Simulation summary

Calculations on O vacancy with added N near the amorphous SiO₂/amorphous InGaZnO₄ interface (model 2) (distance from interface 1 into the amorphous SiO₂: 1.7 Å) with DFT-HSE06 (remark: one site in one model; not checked against measurements) yield a detachment energy of nitrogen as a free atom, with the charge state staying at 0 of 5.52 eV and an E_bind of N (isolated-atom reference, positive = stable against loss of the atom), EF at the amorphous InGaZnO₄ CBM of 5.66 eV.